First-principles data

Crystal	Symmetry	Case	Theory	Remark	Result	experimental value
wurtzite SiGe	P63mc	-4.5% uniaxial strain along [11-20]	GFN1-xTB (tight binding)	-	minimum optical phonon frequency ω$_{min}$ at the Γ point (imaginary modes negative) 59.70 cm⁻¹	-
ScAlN2	P3m1	-	PET-MAD-S 1.6+D3(BJ) (machine-learned potential)	-	V/N 12.2 A^3/atom	-
hexagonal Mn$_{2}$Ti	P6$_{3}$/mmc	+2% biaxial strain in the (0001) plane	DFT (PBEsol)	doubtful	E(ε) − E(0) 10.83 meV atom⁻¹	-
cubic Sr	Im$\bar{3}$m	-	PET-OMAD-S (machine-learned potential)	-	G$_{Hill}$ 8.05 GPa; Young's modulus (Voigt–Reuss–Hill average) 19.63 GPa; second-order elastic constant C$_{11}$ 15.67 GPa; second-order elastic constant C$_{12}$ 9.59 GPa; second-order elastic constant C$_{44}$ 15.09 GPa; ν$_{VRH}$ 0.218	Sr (fcc, Fm-3m): Young's modulus 16 GPa, Poisson's ratio 0.28 (polycrystal, derived from measured elastic moduli); Sr (α (A1), Fm-3m): shear modulus 6.03 GPa (298 K)